Relaxed structures from a DFT study of Zn(C2H5)2 adsorbed on Rh(111) precovered with 2.5 Me-amd per nm²

They can include metastable forms and reference structures, such as a clean host or a free molecule. Learned potentials proposed many of the starting structures, and made any amorphous part.

A slab (C20H46N8Rh100Zn), relaxed in rev-vdW-DF2 with the first 50 atoms held:
175
Lattice="13.4753 0 0 -6.7377 11.67 0 0 0 27.5" pbc="T T F"
Rh 0 1.556 6
Rh 2.695 1.556 6
Rh 5.39 1.556 6
Rh 8.085 1.556 6
Rh 10.78 1.556 6
Rh -1.347 3.89 6
Rh 1.348 3.89 6
Rh 4.043 3.89 6
Rh 6.738 3.89 6
Rh 9.433 3.89 6
Rh -2.695 6.224 6
Rh 0 6.224 6
Rh 2.695 6.224 6
Rh 5.39 6.224 6
Rh 8.085 6.224 6
Rh -4.043 8.558 6
Rh -1.347 8.558 6
Rh 1.348 8.558 6
Rh 4.043 8.558 6
Rh 6.738 8.558 6
Rh -5.39 10.892 6
Rh -2.695 10.892 6
Rh 0 10.892 6
Rh 2.695 10.892 6
Rh 5.39 10.892 6
Rh 1.348 0.778 8.2
Rh 4.043 0.778 8.2
Rh 6.738 0.778 8.2
Rh 9.433 0.778 8.2
Rh 12.128 0.778 8.2
Rh 0 3.112 8.2
Rh 2.695 3.112 8.2
Rh 5.39 3.112 8.2
Rh 8.085 3.112 8.2
Rh 10.78 3.112 8.2
Rh -1.347 5.446 8.2
Rh 1.348 5.446 8.2
Rh 4.043 5.446 8.2
Rh 6.738 5.446 8.2
Rh 9.433 5.446 8.2
Rh -2.695 7.78 8.2
Rh 0 7.78 8.2
Rh 2.695 7.78 8.2
Rh 5.39 7.78 8.2
Rh 8.085 7.78 8.2
Rh -4.043 10.114 8.2
Rh -1.347 10.114 8.2
Rh 1.348 10.114 8.2
Rh 4.043 10.114 8.2
Rh 6.738 10.114 8.2
Rh 6.737 2.335 10.344
Rh -1.353 7.008 10.344
Rh 2.698 9.341 10.341
Rh 8.082 9.339 10.336
Rh -0.002 0.005 10.374
Rh 2.695 0.011 10.363
Rh 5.389 0.001 10.368
Rh -1.325 2.329 10.37
Rh 1.338 2.349 10.433
Rh 4.061 2.328 10.413
Rh 9.443 2.344 10.368
Rh 0.008 4.666 10.351
Rh 2.701 4.661 10.37
Rh 5.39 4.66 10.362
Rh 8.089 4.665 10.369
Rh 10.772 4.659 10.372
Rh 1.352 7.012 10.353
Rh 4.024 6.99 10.39
Rh 6.743 6.987 10.371
Rh 9.417 6.997 10.366
Rh 5.387 9.342 10.374
Rh -2.703 9.351 10.367
Rh -0.004 9.364 10.406
Rh 1.349 11.666 10.355
Rh 4.06 11.662 10.38
Rh 2.687 1.556 12.521
Rh 8.119 1.569 12.472
Rh 10.77 1.562 12.502
Rh -1.338 3.897 12.503
Rh 6.745 3.887 12.493
Rh -2.674 6.238 12.503
Rh -0.033 6.247 12.476
Rh 5.397 6.243 12.507
Rh -1.368 8.545 12.539
Rh 4.023 8.549 12.519
Rh 6.744 8.55 12.496
Rh -4.048 8.551 12.499
Rh 1.355 8.576 12.537
Rh -5.396 10.875 12.491
Rh 2.688 10.879 12.512
Rh 5.414 1.53 12.597
Rh 1.391 3.914 12.613
Rh 4.092 3.887 12.616
Rh 9.449 3.905 12.642
Rh 2.682 6.222 12.618
Rh 8.097 6.217 12.648
Rh -2.744 10.883 12.613
Rh -0.011 1.545 12.673
Rh -0.042 10.892 12.669
Rh 5.378 10.882 12.657
N 6.1 0.423 14.444
N 2.015 5.158 14.433
H 8.136 0.996 14.52
N 4.103 4.172 14.643
H -0.008 5.762 14.568
N -2.749 11.143 14.638
N -0.187 1.339 14.713
N 9.378 4.046 14.684
N 8.232 6.079 14.694
N 5.555 10.908 14.693
H 10.367 2.201 14.795
H 6.001 3.335 14.762
H 7.167 7.869 14.756
Zn -0.086 8.786 14.762
H 4.545 9.076 14.784
H -4.624 10.239 14.833
H 0.091 3.377 14.869
C 5.006 0.08 15.209
C 7.263 0.912 15.202
C 3.115 4.84 15.195
C 0.899 5.716 15.207
H -1.892 6.944 15.176
H -2.698 8.508 15.176
C 8.86 5.093 15.341
H 2.021 10.168 15.336
C 12.85 0.255 15.356
C 5.318 3.913 15.405
C -3.942 10.867 15.43
C 0.258 2.486 15.487
C 10.09 3.037 15.46
C 7.689 7.196 15.457
H 2.378 8.466 15.477
C 5.038 9.787 15.468
H 1.109 6.73 15.577
C -1.813 7.978 15.557
H 2.261 0.133 15.676
H 7.1 1.903 15.653
H 1.343 2.444 15.713
H 5.838 4.849 15.676
C 1.633 9.229 15.762
H 11.026 3.435 15.893
H 7.561 0.194 15.984
H 8.479 7.786 15.958
H 5.838 9.232 15.992
H 0.634 5.074 16.066
H 6.945 6.872 16.21
H 4.285 10.109 16.208
H 9.473 2.623 16.28
H 5.113 3.327 16.318
H -0.305 2.614 16.427
H -3.703 10.33 16.365
C 3.176 5.303 16.629
C 4.922 0.436 16.674
H 2.883 6.361 16.701
C 9.008 5.13 16.847
C 12.981 0.163 16.864
H 3.998 1.006 16.863
H 5.77 1.031 17.019
H 4.181 5.199 17.048
H 10.067 5.027 17.128
C -1.77 7.988 17.088
H 0.316 0.794 17.241
H 6.45 10.801 17.172
H 8.467 4.291 17.313
H 2.481 4.731 17.264
H 8.635 6.06 17.282
C 1.508 9.317 17.285
H -1.867 11.196 17.292
H 12.047 0.47 17.365
H -0.952 7.361 17.48
H -2.71 7.602 17.53
H -1.615 8.997 17.503
H 0.77 10.073 17.603
H 1.184 8.363 17.731
H 2.468 9.585 17.77

A slab (C20H46N8Rh100Zn), relaxed in rev-vdW-DF2 with the first 50 atoms held:
175
Lattice="13.4753 0 0 -6.7377 11.67 0 0 0 27.5" pbc="T T F"
Rh 0 1.556 6
Rh 2.695 1.556 6
Rh 5.39 1.556 6
Rh 8.085 1.556 6
Rh 10.78 1.556 6
Rh -1.347 3.89 6
Rh 1.348 3.89 6
Rh 4.043 3.89 6
Rh 6.738 3.89 6
Rh 9.433 3.89 6
Rh -2.695 6.224 6
Rh 0 6.224 6
Rh 2.695 6.224 6
Rh 5.39 6.224 6
Rh 8.085 6.224 6
Rh -4.043 8.558 6
Rh -1.347 8.558 6
Rh 1.348 8.558 6
Rh 4.043 8.558 6
Rh 6.738 8.558 6
Rh -5.39 10.892 6
Rh -2.695 10.892 6
Rh 0 10.892 6
Rh 2.695 10.892 6
Rh 5.39 10.892 6
Rh 1.348 0.778 8.2
Rh 4.043 0.778 8.2
Rh 6.738 0.778 8.2
Rh 9.433 0.778 8.2
Rh 12.128 0.778 8.2
Rh 0 3.112 8.2
Rh 2.695 3.112 8.2
Rh 5.39 3.112 8.2
Rh 8.085 3.112 8.2
Rh 10.78 3.112 8.2
Rh -1.347 5.446 8.2
Rh 1.348 5.446 8.2
Rh 4.043 5.446 8.2
Rh 6.738 5.446 8.2
Rh 9.433 5.446 8.2
Rh -2.695 7.78 8.2
Rh 0 7.78 8.2
Rh 2.695 7.78 8.2
Rh 5.39 7.78 8.2
Rh 8.085 7.78 8.2
Rh -4.043 10.114 8.2
Rh -1.347 10.114 8.2
Rh 1.348 10.114 8.2
Rh 4.043 10.114 8.2
Rh 6.738 10.114 8.2
Rh 5.391 0 10.338
Rh 4.039 7.001 10.344
Rh 6.742 6.991 10.345
Rh 0 0.004 10.352
Rh 2.695 0.009 10.377
Rh -1.346 2.341 10.356
Rh 1.364 2.325 10.381
Rh 4.042 2.335 10.378
Rh 6.747 2.325 10.369
Rh 9.418 2.327 10.38
Rh -2.692 4.671 10.37
Rh -0.019 4.663 10.413
Rh 2.702 4.657 10.371
Rh 5.383 4.654 10.376
Rh 8.108 4.653 10.383
Rh -4.034 7.001 10.357
Rh -1.352 6.992 10.405
Rh 1.332 6.987 10.364
Rh -5.386 9.338 10.363
Rh -2.673 9.319 10.383
Rh -0.005 9.328 10.354
Rh 2.69 9.34 10.372
Rh 5.396 9.337 10.359
Rh 1.351 11.668 10.37
Rh 4.023 11.66 10.376
Rh 5.398 1.54 12.494
Rh 10.807 1.522 12.473
Rh 0.007 1.556 12.517
Rh 1.323 3.89 12.509
Rh 6.745 3.895 12.507
Rh 2.71 6.243 12.505
Rh 5.39 6.236 12.504
Rh 8.056 6.228 12.507
Rh 4.056 8.55 12.521
Rh -4.056 8.581 12.508
Rh 1.373 8.567 12.49
Rh -5.405 10.889 12.537
Rh -2.697 10.89 12.497
Rh -0.018 10.896 12.487
Rh 5.399 10.892 12.535
Rh 8.081 1.543 12.638
Rh -1.385 3.921 12.624
Rh 4.038 3.895 12.635
Rh 9.444 3.893 12.607
Rh 0.028 6.238 12.629
Rh -2.744 6.268 12.599
Rh 6.744 8.543 12.56
Rh -1.31 8.577 12.648
Rh 2.689 10.892 12.646
Rh 2.704 1.568 12.669
N 10.813 3.89 14.422
H 11.003 1.78 14.501
N -3.011 6.173 14.621
N 8.013 1.323 14.677
N 2.988 1.675 14.698
N 3.961 3.794 14.675
N 0.102 6.405 14.668
H -3.636 8.174 14.734
N -0.806 8.554 14.661
H -1.188 10.614 14.712
N 2.395 10.943 14.685
H 6.683 2.934 14.753
H 1.084 4.556 14.757
H 5.144 5.515 14.76
H 2.943 8.924 14.778
Zn 6.278 9.797 14.753
H -4.243 11.316 14.829
H 6.924 7.233 15.125
C 10.986 2.654 15.185
C 10.576 5 15.198
C 8.572 0.3 15.334
H -0.263 0.646 15.282
C 3.443 2.758 15.34
C -0.311 7.495 15.318
C 7.292 2.33 15.446
C 4.495 4.923 15.426
C 0.622 5.288 15.444
C -3.536 7.292 15.394
C -1.089 9.77 15.417
H 11.557 0.09 15.503
C 2.652 0.503 15.503
C 2.795 9.774 15.466
H -1.522 2.635 15.716
C 6.398 7.993 15.721
H 3.702 5.604 15.791
H 8.945 7.054 15.796
H 5.338 7.688 15.754
C 5.864 11.526 15.751
H 10.165 2.475 15.896
H 7.967 3.03 15.977
H -0.175 4.753 15.996
H -2.044 9.704 15.975
H 3.745 9.929 16.008
H 1.724 0.642 16.081
H -0.282 10.022 16.124
H 3.469 0.24 16.2
H 6.602 1.876 16.182
H 1.398 5.602 16.165
H -2.871 7.582 16.224
H 2.017 9.481 16.193
H 5.118 4.604 16.282
C 10.385 4.852 16.689
C -0.207 7.513 16.831
C 8.588 0.309 16.85
C 3.365 2.807 16.852
H 9.374 4.466 16.91
H -2.369 4.149 17.124
C 6.978 8.124 17.13
H 7.967 8.612 17.14
H 8.592 1.333 17.241
H 2.515 2.222 17.221
H 3.249 3.837 17.207
H -2.989 5.813 17.202
H -0.522 6.547 17.248
H 0.835 7.677 17.152
H 2.741 11.467 17.233
H 4.278 2.395 17.316
H -0.825 8.295 17.282
H 0.965 11.472 17.271
C 6.054 11.492 17.267
H 7.107 7.135 17.614
H -6.399 11.212 17.565
H 12.581 0.809 17.728
H 6.327 8.718 17.785
H 5.377 10.768 17.75

A slab (C20H46N8Rh100Zn), relaxed in rev-vdW-DF2 with the first 50 atoms held:
175
Lattice="13.4753 0 0 -6.7377 11.67 0 0 0 27.5" pbc="T T F"
Rh 0 1.556 6
Rh 2.695 1.556 6
Rh 5.39 1.556 6
Rh 8.085 1.556 6
Rh 10.78 1.556 6
Rh -1.347 3.89 6
Rh 1.348 3.89 6
Rh 4.043 3.89 6
Rh 6.738 3.89 6
Rh 9.433 3.89 6
Rh -2.695 6.224 6
Rh 0 6.224 6
Rh 2.695 6.224 6
Rh 5.39 6.224 6
Rh 8.085 6.224 6
Rh -4.043 8.558 6
Rh -1.347 8.558 6
Rh 1.348 8.558 6
Rh 4.043 8.558 6
Rh 6.738 8.558 6
Rh -5.39 10.892 6
Rh -2.695 10.892 6
Rh 0 10.892 6
Rh 2.695 10.892 6
Rh 5.39 10.892 6
Rh 1.348 0.778 8.2
Rh 4.043 0.778 8.2
Rh 6.738 0.778 8.2
Rh 9.433 0.778 8.2
Rh 12.128 0.778 8.2
Rh 0 3.112 8.2
Rh 2.695 3.112 8.2
Rh 5.39 3.112 8.2
Rh 8.085 3.112 8.2
Rh 10.78 3.112 8.2
Rh -1.347 5.446 8.2
Rh 1.348 5.446 8.2
Rh 4.043 5.446 8.2
Rh 6.738 5.446 8.2
Rh 9.433 5.446 8.2
Rh -2.695 7.78 8.2
Rh 0 7.78 8.2
Rh 2.695 7.78 8.2
Rh 5.39 7.78 8.2
Rh 8.085 7.78 8.2
Rh -4.043 10.114 8.2
Rh -1.347 10.114 8.2
Rh 1.348 10.114 8.2
Rh 4.043 10.114 8.2
Rh 6.738 10.114 8.2
Rh 8.083 0.002 10.346
Rh 6.74 2.333 10.344
Rh 5.389 4.67 10.348
Rh -2.702 9.334 10.345
Rh 2.698 9.333 10.347
Rh 0 0.032 10.382
Rh 2.686 0.006 10.364
Rh 5.386 0.021 10.404
Rh 10.781 0.003 10.361
Rh -1.347 2.339 10.366
Rh 1.354 2.339 10.374
Rh 4.041 2.332 10.371
Rh 9.443 2.331 10.37
Rh -2.663 4.657 10.382
Rh 0.008 4.685 10.391
Rh 2.721 4.669 10.409
Rh 8.096 4.683 10.368
Rh -1.328 6.991 10.37
Rh 1.355 6.999 10.374
Rh 4.038 6.994 10.37
Rh 6.741 6.999 10.371
Rh 9.432 6.991 10.376
Rh -0.001 9.339 10.354
Rh 5.408 9.329 10.375
Rh 8.071 9.333 10.371
Rh 8.065 1.546 12.5
Rh 1.375 3.896 12.479
Rh 6.778 3.905 12.468
Rh 9.433 3.891 12.507
Rh -2.678 6.222 12.51
Rh 5.381 6.218 12.496
Rh -4.021 8.565 12.505
Rh -1.349 8.564 12.509
Rh 1.355 8.594 12.515
Rh 4.037 8.572 12.508
Rh -5.397 10.878 12.502
Rh -2.699 10.873 12.533
Rh 2.679 10.874 12.505
Rh 5.383 10.877 12.509
Rh 2.664 1.511 12.62
Rh 10.737 1.524 12.608
Rh -0.042 1.569 12.597
Rh 5.383 1.57 12.619
Rh 4.048 3.845 12.617
Rh -1.357 3.866 12.629
Rh 2.714 6.231 12.626
Rh 8.102 6.238 12.648
Rh -0.008 10.894 12.564
Rh 0.02 6.251 12.652
Rh 6.743 8.549 12.653
N 4.791 2.704 14.417
N -0.689 2.8 14.429
H 6.421 4.06 14.5
N 10.855 1.536 14.634
H 1.238 3.7 14.561
N 2.834 1.479 14.658
N 2.583 6.317 14.663
N 7.995 6.379 14.692
N 0.261 6.52 14.681
N 6.806 8.39 14.7
H 9.421 0.04 14.826
H 9.158 4.641 14.809
H 4.635 5.944 14.774
H -1.819 6.481 14.835
Zn -1.382 10.16 14.754
H 5.979 10.309 14.781
H 0.926 0.68 14.928
H -3.97 9.737 15
C 3.91 1.996 15.207
C 11.785 2.263 15.207
C 5.894 3.331 15.156
C 0.363 3.467 15.205
H -3.07 8.264 15.223
C 1.44 6.557 15.313
C 7.341 7.35 15.347
C 9.857 0.847 15.434
C 3.821 6.303 15.427
C 1.889 0.706 15.458
H 6.64 2.595 15.501
C 8.698 5.378 15.489
C -0.948 6.691 15.477
C -3.1 9.321 15.534
C 6.194 9.471 15.468
H 1.098 10.174 15.483
H 7.161 0.128 15.623
H 0.016 4.414 15.627
H -4.503 11.34 15.574
H 9.028 1.523 15.717
H 4.106 7.313 15.778
H -1.055 7.721 15.856
H 5.231 9.178 15.927
C 0.23 10.741 15.86
H 0.74 2.828 16.016
H 5.529 3.922 16.015
H 9.511 5.83 16.088
H 8.029 4.827 16.177
H 10.288 0.393 16.343
H 3.764 5.627 16.302
H -0.993 5.997 16.34
H 6.87 9.855 16.254
H 1.731 1.136 16.461
C 4.224 1.812 16.671
C 11.759 2.522 16.693
H 5.285 1.562 16.805
C 1.502 6.853 16.796
C 7.188 7.209 16.846
H -1.422 3.557 16.911
H 2.342 7.524 17.019
H 3.635 1.003 17.111
H 10.757 2.362 17.104
H 6.661 6.268 17.074
C -3.242 9.449 17.051
H -1.017 1.861 17.233
H 4.027 2.734 17.242
H 0.588 7.333 17.157
H 8.166 7.158 17.346
H 6.618 8.028 17.291
H 1.655 5.928 17.379
H -4.226 9.097 17.414
H -3.136 10.489 17.401
C 0.07 10.543 17.369
H -2.474 8.865 17.583
H -0.128 9.492 17.635
H -0.764 11.13 17.785
H 0.982 10.843 17.924

A slab (C20H46N8Rh100Zn), relaxed in rev-vdW-DF2 with the first 50 atoms held:
175
Lattice="13.4753 0 0 -6.7377 11.67 0 0 0 27.5" pbc="T T F"
Rh 0 1.556 6
Rh 2.695 1.556 6
Rh 5.39 1.556 6
Rh 8.085 1.556 6
Rh 10.78 1.556 6
Rh -1.347 3.89 6
Rh 1.348 3.89 6
Rh 4.043 3.89 6
Rh 6.738 3.89 6
Rh 9.433 3.89 6
Rh -2.695 6.224 6
Rh 0 6.224 6
Rh 2.695 6.224 6
Rh 5.39 6.224 6
Rh 8.085 6.224 6
Rh -4.043 8.558 6
Rh -1.347 8.558 6
Rh 1.348 8.558 6
Rh 4.043 8.558 6
Rh 6.738 8.558 6
Rh -5.39 10.892 6
Rh -2.695 10.892 6
Rh 0 10.892 6
Rh 2.695 10.892 6
Rh 5.39 10.892 6
Rh 1.348 0.778 8.2
Rh 4.043 0.778 8.2
Rh 6.738 0.778 8.2
Rh 9.433 0.778 8.2
Rh 12.128 0.778 8.2
Rh 0 3.112 8.2
Rh 2.695 3.112 8.2
Rh 5.39 3.112 8.2
Rh 8.085 3.112 8.2
Rh 10.78 3.112 8.2
Rh -1.347 5.446 8.2
Rh 1.348 5.446 8.2
Rh 4.043 5.446 8.2
Rh 6.738 5.446 8.2
Rh 9.433 5.446 8.2
Rh -2.695 7.78 8.2
Rh 0 7.78 8.2
Rh 2.695 7.78 8.2
Rh 5.39 7.78 8.2
Rh 8.085 7.78 8.2
Rh -4.043 10.114 8.2
Rh -1.347 10.114 8.2
Rh 1.348 10.114 8.2
Rh 4.043 10.114 8.2
Rh 6.738 10.114 8.2
Rh 1.349 2.335 10.342
Rh 8.088 4.667 10.342
Rh -0.001 9.336 10.348
Rh 5.391 9.336 10.345
Rh 2.699 0.003 10.371
Rh -1.351 2.342 10.38
Rh 4.047 2.349 10.371
Rh 6.749 2.324 10.371
Rh 9.421 2.325 10.371
Rh -2.677 4.656 10.373
Rh 0.003 4.669 10.372
Rh 2.708 4.661 10.367
Rh 5.392 4.667 10.379
Rh -4.035 7.008 10.353
Rh -1.329 6.995 10.38
Rh 1.344 6.994 10.373
Rh 4.056 6.997 10.373
Rh 6.727 6.996 10.374
Rh -5.389 9.349 10.38
Rh 2.692 9.349 10.378
Rh -2.694 9.35 10.382
Rh -6.723 11.664 10.379
Rh -1.359 11.666 10.373
Rh 1.346 11.668 10.378
Rh 4.032 11.664 10.38
Rh 0.011 1.557 12.512
Rh 2.691 1.577 12.502
Rh 5.39 1.562 12.495
Rh 10.803 1.562 12.507
Rh 1.36 3.875 12.5
Rh 6.76 3.887 12.502
Rh 9.429 3.901 12.507
Rh -2.717 6.231 12.517
Rh 2.685 6.24 12.498
Rh 8.094 6.216 12.51
Rh -4.048 8.523 12.525
Rh -1.35 8.551 12.527
Rh 1.333 8.561 12.509
Rh 4.041 8.564 12.51
Rh 6.735 8.553 12.512
Rh -0.021 10.873 12.508
Rh 5.393 10.888 12.511
Rh 8.094 1.555 12.642
Rh -1.345 3.892 12.645
Rh 4.043 3.905 12.646
Rh -0.008 6.212 12.649
Rh -5.386 10.886 12.65
Rh -2.708 10.889 12.639
Rh 5.382 6.223 12.654
Rh 2.69 10.904 12.659
N 8.175 1.445 14.687
N -1.237 4.022 14.684
N 4.079 4.079 14.689
N 0.077 5.944 14.68
N 5.295 6.069 14.694
N -5.188 10.888 14.687
N -2.866 11.048 14.676
N 2.559 11.07 14.703
H 3.26 2.161 14.799
H 10.746 2.569 14.829
H 6.912 3.113 14.79
H 6.649 7.657 14.832
H 3.318 9.128 14.823
H 6.269 10.386 14.838
H 0.901 7.85 14.91
H -0.796 10.797 14.854
H -3.903 8.127 15.107
C 8.788 0.457 15.347
C -0.451 4.895 15.322
C 4.616 5.116 15.341
H 2.027 6.53 15.298
C -4.033 11.11 15.326
H 5.368 0.734 15.353
C 7.605 2.555 15.445
H -3.166 5.718 15.395
C 0.969 6.855 15.385
C -1.617 11.325 15.374
C 3.403 3.038 15.454
C 11.549 2.994 15.455
H 8.556 5.849 15.484
C 5.923 7.13 15.474
C 3.133 9.985 15.493
C 7.061 10.817 15.471
H 12.221 2.158 15.731
H -0.027 0.149 15.793
H 8.377 3.271 15.787
H 2.397 3.351 15.797
H 5.189 7.878 15.829
H 4.103 10.264 15.947
C 9.49 6.145 15.998
C -3.857 7.667 16.118
H 7.024 2.209 16.32
H 3.996 2.712 16.327
H 6.48 6.735 16.341
H 2.451 9.644 16.293
H 11.082 3.402 16.369
H 0.711 6.975 16.447
H 7.173 10.172 16.362
H -1.621 10.974 16.418
H 8.766 8.087 16.684
C -0.158 4.684 16.795
C 4.452 5.224 16.844
C -4.082 11.453 16.802
C 8.915 0.54 16.855
Zn -2.197 8.275 16.93
H 1.783 0.414 17.015
H 0.856 5.014 17.047
H 9.499 5.645 16.983
H 3.548 0.329 17.123
H -0.242 3.625 17.062
H 0.115 9.275 17.149
H 9.808 0.013 17.208
H 8.984 1.582 17.188
H 3.56 4.692 17.189
H 4.361 6.273 17.151
H 8.042 0.085 17.355
H 5.324 4.799 17.371
H -0.862 5.246 17.433
H -4.174 10.547 17.425
C -0.597 8.879 17.894
H -0.108 7.991 18.334
H -1.307 10.841 18.599
C -0.854 9.918 18.995
H 0.076 10.216 19.51
H -1.539 9.536 19.768

A slab (C20H46N8Rh100Zn), relaxed in rev-vdW-DF2 with the first 50 atoms held:
175
Lattice="13.4753 0 0 -6.7377 11.67 0 0 0 27.5" pbc="T T F"
Rh 0 1.556 6
Rh 2.695 1.556 6
Rh 5.39 1.556 6
Rh 8.085 1.556 6
Rh 10.78 1.556 6
Rh -1.347 3.89 6
Rh 1.348 3.89 6
Rh 4.043 3.89 6
Rh 6.738 3.89 6
Rh 9.433 3.89 6
Rh -2.695 6.224 6
Rh 0 6.224 6
Rh 2.695 6.224 6
Rh 5.39 6.224 6
Rh 8.085 6.224 6
Rh -4.043 8.558 6
Rh -1.347 8.558 6
Rh 1.348 8.558 6
Rh 4.043 8.558 6
Rh 6.738 8.558 6
Rh -5.39 10.892 6
Rh -2.695 10.892 6
Rh 0 10.892 6
Rh 2.695 10.892 6
Rh 5.39 10.892 6
Rh 1.348 0.778 8.2
Rh 4.043 0.778 8.2
Rh 6.738 0.778 8.2
Rh 9.433 0.778 8.2
Rh 12.128 0.778 8.2
Rh 0 3.112 8.2
Rh 2.695 3.112 8.2
Rh 5.39 3.112 8.2
Rh 8.085 3.112 8.2
Rh 10.78 3.112 8.2
Rh -1.347 5.446 8.2
Rh 1.348 5.446 8.2
Rh 4.043 5.446 8.2
Rh 6.738 5.446 8.2
Rh 9.433 5.446 8.2
Rh -2.695 7.78 8.2
Rh 0 7.78 8.2
Rh 2.695 7.78 8.2
Rh 5.39 7.78 8.2
Rh 8.085 7.78 8.2
Rh -4.043 10.114 8.2
Rh -1.347 10.114 8.2
Rh 1.348 10.114 8.2
Rh 4.043 10.114 8.2
Rh 6.738 10.114 8.2
Rh 1.349 2.336 10.343
Rh 8.087 4.667 10.345
Rh -0.002 9.335 10.345
Rh 5.391 9.336 10.346
Rh 2.697 0.003 10.376
Rh -1.351 2.344 10.379
Rh 4.046 2.349 10.375
Rh 6.748 2.323 10.372
Rh 9.421 2.326 10.373
Rh -2.678 4.655 10.375
Rh 0.004 4.668 10.372
Rh 2.709 4.66 10.369
Rh 5.392 4.665 10.374
Rh -4.037 7.007 10.353
Rh -1.331 6.993 10.376
Rh 1.345 6.991 10.376
Rh 4.054 6.996 10.376
Rh 6.724 6.994 10.38
Rh -2.695 9.35 10.376
Rh 2.693 9.348 10.375
Rh -5.392 9.352 10.381
Rh -6.726 11.667 10.374
Rh -1.36 11.667 10.373
Rh 1.346 11.668 10.377
Rh 4.033 11.665 10.379
Rh 0.011 1.561 12.508
Rh 2.693 1.577 12.509
Rh 5.391 1.554 12.503
Rh 10.806 1.566 12.507
Rh 1.36 3.88 12.503
Rh 6.761 3.886 12.499
Rh 9.429 3.901 12.512
Rh -2.725 6.234 12.521
Rh 2.683 6.239 12.507
Rh 8.095 6.217 12.517
Rh -4.051 8.522 12.517
Rh -1.352 8.551 12.511
Rh 1.338 8.562 12.506
Rh 4.042 8.562 12.509
Rh 6.735 8.556 12.516
Rh -0.017 10.877 12.505
Rh 5.397 10.889 12.509
Rh 8.098 1.55 12.642
Rh -1.342 3.9 12.649
Rh 4.044 3.896 12.643
Rh -0.009 6.224 12.639
Rh -2.702 10.881 12.636
Rh 5.384 6.219 12.652
Rh -5.377 10.889 12.653
Rh 2.697 10.901 12.652
N 8.179 1.416 14.684
N 4.101 4.044 14.685
N -1.25 4.059 14.686
N -0.035 6.05 14.674
N 5.302 6.045 14.691
N -5.18 10.92 14.695
N -2.848 10.868 14.675
N 2.6 11.061 14.694
H 2.744 2.454 14.806
H 10.878 2.464 14.798
H 6.848 3.023 14.794
H 0.798 7.964 14.804
H 6.097 7.97 14.811
H 3.375 9.123 14.824
H -0.768 11.088 14.802
H 6.236 11.248 14.804
C 8.827 0.446 15.339
C -0.568 5.012 15.329
C 4.77 5.002 15.336
C -4.01 10.808 15.334
C 7.571 2.502 15.445
C 0.676 7.068 15.437
C -1.608 10.745 15.433
C 3.458 2.987 15.458
C 11.568 3.012 15.463
C 5.958 7.093 15.465
C 3.205 9.992 15.482
C 7.062 10.958 15.475
H 1.693 6.734 15.727
H -1.397 9.696 15.721
H 4.186 2.233 15.823
H 8.314 3.255 15.774
H 6.963 6.788 15.814
H -1.188 2.275 15.867
H 6.807 9.973 15.908
H 4.185 10.28 15.906
H 0.368 0.037 16.286
H 7.016 2.132 16.326
H 2.886 3.388 16.315
H 10.967 3.427 16.293
H 0.125 7.376 16.344
H 5.351 7.416 16.331
H 2.545 9.662 16.306
H -1.613 11.371 16.343
C 9.001 0.545 16.841
C -0.387 4.932 16.829
C 4.936 4.893 16.839
C -3.976 10.586 16.832
H 9.961 0.113 17.15
H 4.991 3.84 17.144
H 0.633 5.227 17.109
H -3.262 9.787 17.079
H 8.976 1.587 17.177
H -0.559 3.92 17.204
H 5.855 5.387 17.174
H -4.954 10.303 17.229
H 8.204 0.001 17.376
H 4.089 5.355 17.375
H -1.081 5.612 17.351
H -3.643 11.495 17.362
H 1.168 1.862 17.474
H 5.911 1.08 18.004
C 1.007 1.883 18.564
H -0.017 2.257 18.733
H 6.828 3.305 18.837
H 1.026 0.839 18.912
H 2.025 3.781 18.888
C 5.717 1.419 19.037
Zn 3.89 2.096 19.119
C 2.059 2.747 19.274
H 7.807 1.964 19.452
C 6.8 2.413 19.482
H 5.758 0.508 19.66
H 1.825 2.821 20.35
H 6.637 2.766 20.511
